Simulation summary

With r²SCAN, we obtain for Ca2Si8PoO20 [#97] a Si 3p PDOS per atom integrated over occupied states of 0.9, a band center ε_3p − E_VBM of occupied Si states of -4.98 eV, a Po 6p PDOS per atom integrated over occupied states of 1.5, a band center ε_6p − E_VBM of occupied Po states of -4.88 eV, an O 2p PDOS per atom integrated over occupied states of 5.2 and a band center ε_2p − E_VBM of occupied O states of -2.96 eV. Calculations on RuRh6Pd [#123] with r²SCAN yield a Ru 4d PDOS per atom integrated over occupied states of 7.1, an occupied Ru 4d band center relative to the Fermi level of -3.19 eV, a Rh 4d PDOS per atom integrated over occupied states of 8.1, an occupied Rh 4d band center relative to the Fermi level of -3.04 eV, a Pd 4d PDOS per atom integrated over occupied states of 9.2 and an occupied Pd 4d band center relative to the Fermi level of -3.41 eV. Calculations on Ta2MoS6 [#8] with r²SCAN+rVV10 yield a Ta 5d PDOS per atom integrated over occupied states of 3.8, a Mo 4d PDOS per atom integrated over occupied states of 5.1, an occupied Mo 4d band center relative to the Fermi level of -2.98 eV, a S 3p PDOS per atom integrated over occupied states of 4.4 and an occupied S 3p band center relative to the Fermi level of -3.19 eV. With r²SCAN, we obtain for SrO2 (strontium peroxide) [#15] an O 2p PDOS per atom integrated over occupied states of 4.7 and a band center ε_2p − E_VBM of occupied O states of -2.79 eV. Calculations on Ba2HgS5 [Pnma] with r²SCAN+rVV10 yield a Ba 5p PDOS per atom integrated over occupied states of 6.0, a band center ε_5p − E_VBM of occupied Ba states of -11.95 eV, a Hg 5d PDOS per atom integrated over occupied states of 9.9, a band center ε_5d − E_VBM of occupied Hg states of -6.44 eV, a S 3p PDOS per atom integrated over occupied states of 4.8 and a band center ε_3p − E_VBM of occupied S states of -2.32 eV. Calculations on C13H14N6O2 [#2] with r²SCAN+rVV10 yield a N 2p PDOS per atom integrated over occupied states of 3.2 and a band center ε_2p − E_VBM of occupied N states of -4.73 eV. Calculations on KRhIO6 [#149] with r²SCAN yield a K 3p PDOS per atom integrated over occupied states of 6.0, a band center ε_3p − E_VBM of occupied K states of -11.53 eV, a Rh 4d PDOS per atom integrated over occupied states of 6.9, a band center ε_4d − E_VBM of occupied Rh states of -3.21 eV, an I 5p PDOS per atom integrated over occupied states of 1.5 and a band center ε_5p − E_VBM of occupied I states of -7.01 eV. Calculations on Sr2MgAg3Sn4 [#115] with r²SCAN yield an Ag 4d PDOS per atom integrated over occupied states of 9.8, an occupied Ag 4d band center relative to the Fermi level of -5.04 eV, a Sn 5s PDOS per atom integrated over occupied states of 1.6, an occupied Sn 5s band center relative to the Fermi level of -7.19 eV, a Sn 5p PDOS per atom integrated over occupied states of 3.5 and an occupied Sn 5p band center relative to the Fermi level of -2.22 eV. Calculations on C6H8CoO4 [#13] with r²SCAN+rVV10 yield a Co 3d PDOS per atom integrated over occupied states of 7.2, a band center ε_3d − E_VBM of occupied Co states of -1.76 eV, a H 1s PDOS per atom integrated over occupied states of 0.7, a band center ε_1s − E_VBM of occupied H states of -5.32 eV, a C 2p PDOS per atom integrated over occupied states of 2.6 and a band center ε_2p − E_VBM of occupied C states of -5.57 eV. With r²SCAN, we obtain for Sc2Pt4GaGe [#38] a Sc 3d PDOS per atom integrated over occupied states of 1.8, an occupied Sc 3d band center relative to the Fermi level of -2.61 eV, a Pt 5d PDOS per atom integrated over occupied states of 9.0, an occupied Pt 5d band center relative to the Fermi level of -3.57 eV, a Ga 4s PDOS per atom integrated over occupied states of 1.3 and an occupied Ga 4s band center relative to the Fermi level of -7.17 eV. Calculations on Al7Te10 [#155] with r²SCAN+rVV10 yield an Al 3p PDOS per atom integrated over occupied states of 1.8, a Te 5s PDOS per atom integrated over occupied states of 1.7, a band center ε_5s − E_VBM of occupied Te states of -11.04 eV, a Te 5p PDOS per atom integrated over occupied states of 4.4 and a band center ε_5p − E_VBM of occupied Te states of -2.59 eV. With r²SCAN, we obtain for Sc3Fe2Ge3 [#63] a Ge 4p PDOS per atom integrated over occupied states of 3.3 and an occupied Ge 4p band center relative to the Fermi level of -3.12 eV.